Simulation summary

1. Na₂ScAgF₆ (R3): HSE unit-cell parameter a 5.761 Å, length of lattice vector c 15.32 Å